Simulation summary

| crystal | symmetry | method | result |
|---|---|---|---|
| YbV2O6 | C2/m | r2SCAN+U | E_form -2.76 eV/atom |
| BaCaBi | I4/mmm, No. 139 | r2SCAN+rVV10 | Ba-5d N(EF) per eV per Ba atom 0.16; Ca-3d N(EF) per eV per Ca atom 0.038; Bi-6s N(EF) per eV per Bi atom 0.002; Bi-6p N(EF) per eV per Bi atom 0.029 |
| AlOF | P2_1/c, No. 14 | r2SCAN | shortest Al–O distance 1.76 Å; shortest Al–F distance 1.77 Å |
| Y2Cu12Al5 | R-3m, No. 166 | r2SCAN | ρλ along the worst axis 16.1 ×10⁻¹⁶ Ω m² |
| UO2(SeO3) | P2_1/m, No. 11 | r2SCAN+rVV10 | average Bader volume of U 14.5 Å3; average Bader volume of Se 15.6 Å3; average Bader volume of O 14.7 Å3 |
| LaPtSb | P6_3/mmc, No. 194 | r2SCAN+rVV10 | density of states at the Fermi level with spin-orbit coupling 0.25 per eV per atom |
| CsYNiCl6 | P312, No. 149 | r2SCAN+U+rVV10 shifted to the HSE06 gap | long-wavelength refractive index 1.66; electronic dielectric constant 2.76; refractive index n (λ = 589 nm) 1.69; optical birefringence (λ → ∞) 0.012; double refraction for 589 nm light 0.014; Abbe coefficient 39 |
| LiO2 | Pbca | r2SCAN | electron effective mass me* along the c direction 5.3 m_0; electron effective mass along a 10 m_0; me* along b 18 m_0 |
| Hf3Zr3NiBi2 | P-62m, No. 189 | r2SCAN | average Bader volume of Hf 18.8 Å3; average Bader volume of Zr 18.2 Å3; average Bader volume of Ni 21.4 Å3; average Bader volume of Bi 31.6 Å3 |
| LiBaSmS3 | Pnma | r2SCAN shifted to the HSE06 gap | index of refraction along a at a wavelength of 589 nm 2.36; b-axis refractive index at 589 nm 2.42; index of refraction along c at a wavelength of 589 nm 2.33 |
| BiSc4N2S | P-6m2, No. 187 | r2SCAN | Bi-6s N(EF) per eV per Bi atom 0.027; Bi-6p N(EF) per eV per Bi atom 0.48; Sc-3d N(EF) per eV per Sc atom 0.84; N-2p N(EF) per eV per N atom 0.053; S-3p N(EF) per eV per S atom 0.056 |
| ordered Mg0.5Zn0.5Ga | Pnma, No. 62 | r2SCAN | average Bader volume of Mg 6.8 Å3; average Bader volume of Zn 18.3 Å3; average Bader volume of Ga 21.9 Å3 |